PBE predicts that MgZnTe₂ [P3m1] has a calculated widest gap in the density of states around EF of 1.382 eV and a calculated E_LUMO − E_HOMO of 1.382 eV.

HSE06@PBE gives neutral interstitial Si in GeSiN₂O [Cm] (30-atom simulation cell) a calculated widest gap in the density of states around EF of 2.397 eV and a calculated E_LUMO − E_HOMO of 2.397 eV.

HSE06 predicts that a neutral vacant Ta site in ScTaO₄ [Pc] (24-atom simulation cell) has a calculated widest gap in the density of states around EF of 2.328 eV, a calculated E_LUMO − E_HOMO of 2.196 eV, a net spin magnetisation per cell of 3 μ_B and a highest spin moment of any atom of 0.824 μ_B.

r2SCAN gives an Al-for-Ge substitution in wurtzite GeC [P6₃mc] (1 out of 24) a calculated widest gap in the density of states around EF of 2.699 eV and a calculated E_LUMO − E_HOMO of 0.000 eV.

PBE0 predicts that a neutral vacant O site (next to 1 Ge, 1 Si and 1 Sn) in SnGeSi₂O₈ [Cmm2] (24-atom simulation cell) has a calculated widest gap in the density of states around EF of 3.782 eV and a calculated E_LUMO − E_HOMO of 3.782 eV.

r2SCAN gives kesterite Cu₂ZnSnS₄ a calculated widest gap in the density of states around EF of 0.508 eV and a calculated E_LUMO − E_HOMO of 0.508 eV.

HSE06@PBE predicts that SnOS [P2₁3] has a calculated widest gap in the density of states around EF of 0.863 eV and a calculated E_LUMO − E_HOMO of 0.863 eV.

PBEsol predicts that a neutral S-on-Mo antisite (next to 2 S and 4 Se) in WMo3S6Se2 [Pmm2] (24-atom cell) has a calculated widest gap in the density of states around EF of 0.340 eV and a calculated E_LUMO − E_HOMO of 0.000 eV.